Crystal	Functional	Shortest Cu–Cu interatomic distance [Å]
symmetric Σ13(510) grain boundary in FCC Cu with tilt axis [001]	DFT (r2SCAN)	2.31